Simulation summary

Compound, Symmetry, Theory, Remark, Magnetic moment [μ_B/atom]
LaSnBi, "Cmcm, No. 63", DFT-PBEsol, -, 0.00
Ac(CN2)Cl, P21/m, hybrid DFT (HSE06), -, 0.00
La2Ni5Cu12, "R-3m, No. 166", DFT (r2SCAN), -, 0.05
Ta3ZnN, "Cmcm, No. 63", DFT (r2SCAN), -, 0.00
Ge2AsTe6, "C2/c, No. 15", r2SCAN+rVV10, -, 0.00
NiTcSb2O6, "C2/c, No. 15", r2SCAN+U, the magnetic order is undecided, 0.00
Cs4FeGa3S8, "P1, No. 1", DFT (r2SCAN), -, 0.00
BaMnV2O8, C2/c, r2SCAN+U, the magnetic order is undecided, 0.25